Calculated properties

According to HSE06 on r2SCAN+rVV10 geometries, wurtzite-structure GaN with 16.7% of its cation sites occupied by Sb (stress-free, one quasi-random Ga40Sb8N48 cell, lowest unconstrained path found for polarization reversal in 48 formula units) (remark: the saddle is unconfirmed) has a computed energy gap (at the transition state) of 0.78 eV.

At the HSE06 on r2SCAN+rVV10 geometries level, polar orthorhombic (Pca21) ZrO2 with Ti on 12.5% of the cation sites ((001) film at +2% biaxial strain, one quasi-random Zr28Ti4O64 cell, lowest unconstrained path found for polarization reversal in 32 formula units) shows a computed energy gap (at the transition state) of 4.74 eV.

According to DFT-LDA, B3-type AlN with cation-site occupancies of 8.33% Ga and 8.33% Y (stress-free, one quasi-random Al40Ga4Y4N48 cell) (remark: the same calculation in HSE06 missed its lab check) has a computed energy gap (counting any defect levels) of 3.00 eV.

At the HSE06 on r2SCAN+rVV10 geometries level, the 2D heterojunction of monolayer HfSe2 and polar α-In2Se3-structured monolayer Al2Se3 (1×1 on 1×1 cells, the polar layer strained to fit, the polar layer's dipole away from HfSe2, which lies on its sixfold side) (remark: not checked against measurements) shows a computed energy gap of 1.24 eV.